Calculated properties

We ran transition-state theory on RPBE with r2SCAN+rVV10's prefactor on a single molybdenum atom on the (110) face of copper (remark: the same calculation in r2SCAN+rVV10 missed its lab check on barriers; the adatom is metastable, as it's lower once it enters or rearranges the surface; functionals disagree on its spin) and found that its rate per path of hopping in the easiest direction (25 °C) is 3.8e+09 s⁻¹, its rate per path of hopping in the easiest direction (100 °C) is 1.3e+10 s⁻¹ and its rate per path of hopping in the easiest direction (250 °C) is 5e+10 s⁻¹.
When N on O's site in amorphous In-Ga oxide (In:Ga = 2:1) (at an O site originally bonded to Ga at 1.83 Å, In at 2.03 Å, In at 2.11 Å) is calculated with HISS (remark: a learned potential made the glass; not checked against measurements, and a related check on crystals missed; a single hole may be bound too weakly; one site in one model), the transition level below conduction band (+1/0) is 0.95 eV, the transition level below conduction band (0/-1) is 0.68 eV, the transition level above valence band (+1/0) is 2.54 eV and the transition level above valence band (0/-1) is 2.81 eV.